r2SCAN gives NaPdZn in Imma, No. 74 a volumetric mass density of 6.21 g/cm³, a signed distance to the hull of all other phases (positive above) of 60 meV atom⁻¹, a crystal binding energy relative to isolated atoms of 2.55 eV atom⁻¹ and a density of states at the Fermi energy of 0.27 per eV per atom. vdW-DF3-opt2 gives Bi2OS2 in P4/nmm a volumetric mass density of 7.55 g/cm³ and a signed distance to the hull of all other phases (positive above) of -6 meV atom⁻¹.